First-principles data

Within rev-vdW-DF2//r2SCAN+rVV10, the reaction 1/2 S2(g) → S(surface) on copper (110) surface, bare before adsorption, with 8.4 × 10¹⁴ S atoms/cm² adsorbed (0.72 nm^2 surface supercell) (remark: r2SCAN+rVV10 missed its lab check; a rebuilt layer, which a real surface needn't reach) is found to have an avg. reaction energy, zero to current coverage of -2.04 eV and an avg. reaction energy, initial coverage 5.6 nm⁻², final coverage as stated of -1.32 eV.